Al₆NP₅ in No. 157, -1.2% biaxial strain in the (0001) plane by GGA-PBE → cell volume per atom 19 Å^3/atom